DFT results

ordered Ta0.25Nb0.75C [P3m1, #156], on the lattice of TaNb3N4 | GGA-PBE | DOS within ~0.2 eV of E_F 0.644 states/eV per atom
rutile MgF2 [P42/mnm], +1.6% biaxial strain in the (001) plane, other dimensions held | GGA-PBE | calculated energy gap 6.7 eV [lab value: unstrained MgF2 (P42/mnm): optical gap = 11.8 eV (single crystal)]